When Mo-site Rh (Rh_Mo) in 2H-molybdenum disulfide is calculated with r2SCAN+rVV10 with HSE06 band edges, the ε(+/0) − Ev is 0.35 eV, the donor ionization energy (+/0) is 1.13 eV, the acceptor ionization energy (0/-) is 0.77 eV, the Ec − ε(0/-) is 0.71 eV, the ε(-/2-) − Ev is 1.41 eV and the Ec − ε(-/2-) is 0.07 eV.

We ran HSE06 on a missing O atom paired with Al-site Ga (v_O–Ga_Al) in theta-alumina (C2/m) and found that its binding energy Eb for Fermi level in the middle of the gap (> 0 is attractive) is 1.24 eV, its binding energy Eb for Fermi level at the conduction band minimum (> 0 is attractive) is 1.64 eV and its binding energy Eb for neutral pair from neutral constituents (> 0 is attractive) is 1.28 eV.

We ran r2SCAN+rVV10 on a (301̄)-oriented Y₂SnSe₄ surface (C2/m) (terminated by 2 Se, with Y beneath) and found that its surface formation energy is 0.50 J m-2.

When H at an interstitial site paired with In-site Si (Hᵢ–Si_In) in ZB indium phosphide is calculated with r2SCAN, the ε(2+/0) − Ev is 0.49 eV.

When a (112̄1)-oriented LaMgAg surface (P6̄2m) (terminated by half a layer of Mg, with half a layer of Ag and La beneath) is calculated with r2SCAN, the WF is 3.30 eV.

We ran HSE06 on a (100)-oriented matlockite-type barium fluorochloride surface (BaClF-terminated, with BaClF beneath, from the bulk band edges) and found that its E_vac − E_VBM is 7.05 eV.

When interstitial N (Nᵢ) in Mg₃MoN₄ (Pmn2₁) (Δμ from equilibrium with the host's decomposition products) is calculated with r2SCAN with HSE06 band edges (remark: further charges may be stable), the formation energy at the VBM for charge state -3 is 15.07 eV.

When a (111)-oriented CFTS surface (P4̄2m) (terminated by 3 S, with S beneath) is calculated with r2SCAN, the WF is 6.00 eV.